Simulation summary

We ran EAM (force field) on the (101) surface of Au8Al (I4/mmm) (10.8 Å film) and found that its surface energy is 1.10 J/m². We ran HSEsol on IrNb₂HfO₈(010) surface (Cmmm) (film thickness 10.2 Å) (remark: doubtful: the run may have ended in a false, metastable or unconverged electronic or spin state) and found that its calculated band gap is 0.00 eV.